| Formula | Symmetry | System | Method | Remark | Specific surface energy [J m-2] | expt. |
|---|---|---|---|---|---|---|
| (100)-oriented monoclinic MgSiO3 surface | #12 | 20.7 Å slab | MACE-MPA-0 (machine-learned potential) | - | 0.9 | - |
| L10 NiCu | P4/mmm | (110) surface, 7.0 Å film | WC | - | 2.5 | - |
| (111)-oriented fluorite-type CoSi2 surface | #225 | 9.2 Å slab | RPBE | doubtful: it includes the strain energy of another functional's geometry | 1.4 | - |
| (11-20)-oriented rhombohedral InGaAsSb surface | #160 | 6.6 Å slab | DFT-PBE | - | 0.5 | - |
| (100)-oriented orthorhombic Zr2SiGe surface | #31 | 5.7 Å slab | DFT-PBEsol | - | 1.9 | - |
| (110)-oriented B2 KI surface | - | 12.3 Å slab | r2SCAN+D4 | doubtful: it includes the strain energy of another functional's geometry | 0.2 | KI (Fm-3m): surface energy = 0.139 J/m² ((001) face, extrapolated to 0 K, cleavage or contact angle) |
| (010)-oriented monoclinic ZrWN2O2 surface | #7 | 5.1 Å slab | PET-MAD-S 1.6 (machine-learned potential) | - | 0.5 | - |
| (0001)-oriented hcp Ti surface | - | 9.2 Å slab | MS2 | doubtful: it includes the strain energy of another functional's geometry | 2.3 | Ti (P63/mmc): mean surface energy = 1.7 J/m² |
| (001)-oriented rock salt TiN surface | #225 | 6.4 Å slab | PET-OMat-S (machine-learned potential) | - | 1.1 | - |
| (11-20)-oriented wurtzite InP surface | #186 | 14.7 Å slab | DFT-PBEsol | doubtful: it includes the strain energy of another functional's geometry | 0.6 | InP (F-43m): surface energy = 0.86 J/m² ((110) face, fracture surface energy) |
| (100)-oriented tetragonal CaGa3Si surface | #107 | 4.5 Å slab | PET-OMat-S (machine-learned potential) | - | 0.5 | - |
| NbMoAs2 | Imm2 | (100) surface, 10.0 Å film | DFT (LDA) | - | 2.3 | - |
| (11-20)-oriented trigonal Nb4CNS2 surface | #164 | 5.0 Å slab | DFT-PBE | - | 1.4 | - |
| InBi | F-43m | (110) surface, 14.5 Å film | DFT-PBE | - | 0.3 | - |
| (100)-oriented orthorhombic Ta2O5 surface | #59 | 9.6 Å slab | DFT-PBE | doubtful: it includes the strain energy of another functional's geometry | 0.7 | - |
| (010)-oriented orthorhombic PtPdGeSi surface | #26 | 6.2 Å slab | vdW-DF-cx | doubtful: it includes the strain energy of another functional's geometry | 2.1 | - |
| Sr2HfTiO6 | I4/m | (100) surface, 5.6 Å film | PBE+U | doubtful: it includes the strain energy of another functional's geometry | 1.1 | - |
| (111)-oriented cubic Ni surface | #225 | 9.9 Å slab | PET-OMat-S (machine-learned potential) | - | 2.0 | Ni (Fm-3m): mean surface energy = 1.82 J/m² |
| (110)-oriented tetragonal TiVMnFe surface | #99 | 4.1 Å slab | DFT-PBE | doubtful: it includes the strain energy of another functional's geometry | 2.6 | - |
| NiCu5 | C2/m | (110) surface, 9.8 Å film | DFT (LDA) | doubtful: it includes the strain energy of another functional's geometry | 2.2 | - |
| (11-20)-oriented rhombohedral Hf4C3N surface | #166 | 4.9 Å slab | DFT-PBE | doubtful: it includes the strain energy of another functional's geometry | 3.7 | - |
| GaAl4As4Sb | R3m | (11-20) surface, 8.2 Å film | PET-MAD-S 1.6 (machine-learned potential) | - | 0.7 | - |
| (100)-oriented orthorhombic Ti3MoN2 surface | #44 | 4.1 Å slab | DFT (LDA) | doubtful: it includes the strain energy of another functional's geometry | 2.3 | - |
| Ti2Mo2CN | I-4m2 | (100) surface, 8.4 Å film | PET-OMat-S (machine-learned potential) | - | 1.8 | - |
| lautite (CuAsS) | #62 | (010) slab, 7.7 Å slab | SevenNet-l3i5 (machine-learned potential) | - | 0.3 | - |
| 4H-ZnSe | P63mc | (10-10) surface, 3.4 Å film | DFT-PBEsol | - | 0.3 | ZnSe (F-43m): surface energy = 0.6 J/m² ((110) face, fracture energy, fracture experiments) |
| (010)-oriented monoclinic CrAlB3 surface | #8 | 8.8 Å slab | PET-OMat-S (machine-learned potential) | - | 2.3 | - |
| (111)-oriented cubic Pt3Hg surface | #221 | 4.6 Å slab | DFT-PBEsol | - | 1.4 | - |
| InGa2PAs2 | P3m1 | (11-20) surface, 8.2 Å film | DFT-PBE | - | 0.5 | - |
| (100)-oriented orthorhombic GeSc2SeTe3 surface | #44 | 8.7 Å slab | DFT-PBE | - | 0.2 | - |
| (100)-oriented tetragonal Cu2TlTe2 surface | #139 | 7.8 Å slab | DFT (LDA) | doubtful: it includes the strain energy of another functional's geometry | 0.5 | - |
| (110)-oriented orthorhombic GeSiO4 surface | #20 | 5.1 Å slab | DFT-PBE | - | 0.5 | - |